Computed values

A nearest-neighbor In_{Hf}–N_{O} pair in monoclinic HfO₂ [P2₁/c] (charge +3, spin 1/2, on the O site with 3 Hf at a mean 2.08 Å, about C1 symmetry, nucleus: Hf with 7 O at 2.03 to 2.31 Å, 3.1 Å from the atom with the most spin) was studied in DFT-HSE06 (remark: the isotropic part lacks core polarization), where its isotropic ¹⁷⁷Hf hyperfine coupling a equals 21.5 MHz and its axial ¹⁷⁷Hf hyperfine coupling b (A∥ = a + 2b) equals 1.95 MHz.